First-principles data

- monoclinic CaNbO6Ta in Cm: MACE-MPA-0 (machine-learned potential) shear modulus (Hill average) 49.21 GPa, Young's modulus (Hill average) 125.6 GPa, Poisson's ratio (Hill average) 0.276, longitudinal speed of sound in a polycrystal 5.484 km/s, transverse speed of sound in a polycrystal 3.049 km/s, elastic Debye temperature 416.6 K
- cubic GaLa3O in Pm-3m: PET-OMAD-S (machine-learned potential) shear modulus (Hill average) 21.32 GPa, Young's modulus (Hill average) 57.67 GPa, elastic constant C11 121.1 GPa, elastic constant C12 37.34 GPa, elastic constant C44 13.07 GPa, Poisson's ratio (Hill average) 0.353
- tetragonal Cu3Hf2Pd in P4mm: PET-OMAD-S (machine-learned potential) shear modulus (Hill average) 42.79 GPa, Young's modulus (Hill average) 116.7 GPa, elastic constant C11 158.5 GPa, elastic constant C12 142.5 GPa, elastic constant C13 110.0 GPa, elastic constant C33 252.0 GPa
- trigonal AsBaO6Sb in P312: LDA shear modulus (Hill average) 49.63 GPa, Young's modulus (Hill average) 129.8 GPa, elastic constant C11 236.7 GPa, elastic constant C12 110.3 GPa, elastic constant C13 61.17 GPa